Simulation summary

| crystal | system | method | remark | (0/-1) charge transition level above the VBM of orthorhombic HfO2 [eV] |
|---|---|---|---|---|
| O vacancy with 2 F atoms added near the interface between orthorhombic HfO2(100) and amorphous SiO2 | located 0.7 Å inside the orthorhombic HfO2 layer from interface 1 | HISS | one site in one model; one charge is only metastable; includes a wider rearrangement of the stack; the same calculation in HSE06 missed its lab check | 7.33 |